Simulation summary

aqueous [Ge(H$_{3}$SiO$_{4}$)(H$_{2}$O)$_{3}$]⁺ ion, seesaw, singlet, ligand bound by 1 O, protonated at O ×3; ligand, in any protonation state: silicate
functional: ωB97M-V/SMD//B3LYP-D4 with no outer waters
intrinsic atomic orbital charge on Ge: 0.98 e
intrinsic atomic orbital charge on the H3SiO4 ligand: -0.51 e
mean intrinsic atomic orbital charge per water ligand: 0.17 e
intrinsic atomic orbital charge on the most positive H: 0.442 e

GeCl$_{3}$⁻ (aq), trigonal pyramidal, spin multiplicity 1
functional: ωB97M-V/SMD//B3LYP-D4 with no outer waters
intrinsic atomic orbital charge on Ge: 0.51 e
mean intrinsic atomic orbital charge per Cl ligand: -0.50 e